Simulation summary

Formula; Symmetry; System; Functional; Remark; Result
SrRhPt; Imma; (011) surface, ending in half a plane of Pt over Sr; DFT-r2SCAN; -; tensile surface stress averaged over directions 2.6 N/m
γ-Ge3N4 (111); Fd-3m; half a layer of Ge termination above Ge and 4 N, from the bulk band edges; DFT-HSE06; -; ionization potential 6.5 eV
MgHgO2; R-3m; (01-12) surface, ending in O over MgHg, from the bulk band edges; DFT-r2SCAN; -; ionization potential 6.1 eV
LiScF4; I41/a; (112) surface, ending in F over F and F; DFT-r2SCAN; -; outer atoms move out from slab middle (F) -1.15 Å
RbLi6(BO3)2F (031); Pnma; 2 Li termination above Rb, from the bulk band edges; DFT-HSE06; -; ionization potential 5.9 eV
monoclinic HfO2; -; neutral O-site vacancy (on the site with bonds of Hf 2.04, Hf 2.05, Hf 2.14 Å), charge state 0; DFT-r2SCAN; this method missed its lab check; formation energy (against half a free O2 molecule) 6.85 eV
C4H14CdCl4N2 (010); P2_1/c; Cl termination above H; r²SCAN+rVV10; -; outer atoms move out from slab middle (Cl) -0.25 Å
monoclinic Ga2O3; -; complex of Si replacing Ga and Si replacing Ga; DFT-HSE06; -; "binding energy (positive if they attract) (Fermi level at the host's own trapped hole's level) -0.30 eV; binding energy (positive if they attract) (Fermi level at mid-gap) -0.30 eV; binding energy (positive if they attract) (Fermi level at the conduction band's bottom) -0.30 eV; binding energy (positive if they attract) (between neutral defects) -0.30 eV"
tantalum nickel sulfide (Ta2Ni3S8); Pbam; S-site vacancy, 4h position, fractional coordinates 0.08, 0.36, 0.5; r²SCAN with HSE06 band edges; further charges may be stable; unpaired electrons (charge +1) 1
AgZnPO4; P2_1; H interstitial, reservoirs: phases into which the host would decompose; r²SCAN with HSE06 band edges; -; "formation energy with Fermi level at valence band top (charge +1) -0.86 eV; formation energy with Fermi level at valence band top (charge 0) 2.81 eV; formation energy with Fermi level at valence band top (charge -1) 5.01 eV"
BaMg5Bi4; P-3m1; interstitial Bi; DFT-HSE06; -; "transition level above valence band (+1/0) 0.45 eV; transition level below conduction band (+1/0) 0.14 eV; transition level above valence band (0/-1) 0.55 eV; transition level below conduction band (0/-1) 0.04 eV"
SrCrO4; I41/a; Cr vacancy; r²SCAN with HSE06 band edges; -; "zero phonon line (electron capture at charge +2) 2.78 eV; relaxation energy (electron capture at charge +2) 1.18 eV; mean phonon energy (electron capture at charge +2) 81 meV; classical barrier to nonradiative capture (electron capture at charge +2) 0.55 eV; emission peak if radiative (electron capture at charge +2) 1.61 eV; emission width at 300 K (electron capture at charge +2) 0.76 eV"